HfNbB4 (#191) by r²SCAN => enthalpy of formation -0.91 eV/atom
perovskite CaPdH3 (Pm-3m) by PBE => crystal density 4.81 g/cc, E_compound − E_competing phases -70 meV per atom, E_coh 3.00 eV/atom, density of states at the Fermi energy 0.14 per eV per atom
Cs2Ag2ZrTe4 (P42/mcm), temperature: 300 by Boltzmann equation in PET-MAD, on a structure that the potential relaxed and DFT didn't => relative coherence contribution to the lattice thermal conductivity at room temperature (BTE, machine-learned potential) 11 %, 4ph share of the total scattering rate of heat-carrying phonons at room temperature (phonon BTE with an ML potential) 20 %, κ-weighted median phonon MFP (MLIP, BTE, 300 K) 15.7 nm
CaGaSnH (P3m1) by r2SCAN+rVV10 => crystal density 4.77 g/cc, E_compound − E_competing phases 21 meV per atom, E_coh 3.25 eV/atom
CaPrCo2O6 (R32) by r²SCAN => average volume per atom 10.7 Å^3/atom
TiGeSi (Cmcm) by r²SCAN => electron-phonon-coupling-weighted log-average phonon energy 27.1 meV, electron–phonon coupling constant times mean square phonon energy in r2SCAN 183 meV²
Cs2AuBi (Cmcm), temperature: 600, doping: 19 by r2SCAN's bands with HSE06's correction to the gap (without spin-orbit coupling) => theoretical bandgap used in the calculation (negative if the bands overlap) 1.51 eV
CuBSeS (#24), temperature: 300, bands: hse06, carriers: holes, doping: 19 by perturbation theory (r2SCAN) => electronic dielectric constant supplied to AMSET 8.4